First-principles data

Q: What does r2SCAN give for Rh31Li (space group Pm-3m)?
A: The formation energy is 0.0 eV per atom.

Task: estimate the r2SCAN result for ZnBe4Ru (space group F-43m).
Answer: total magnetic moment per atom 0.0 μB per atom

Task: estimate the r2SCAN result for a (10-10) slab of AlGaAg2O4 (space group P-3m1) (remark: with the H2O split).
Answer: E_ads(H2O) on a metal or metalloid ion -0.93 eV and adsorption energy difference (CO minus H2O) at a metal or metalloid cation site 0.54 eV

Q: What does r2SCAN give for NiHoGe2 (space group Cmcm)?
A: The density ρ is 8.84 g/cc, the energy relative to competing phases is -13 meV/atom and the DOS at the Fermi level is 0.37 per eV per atom.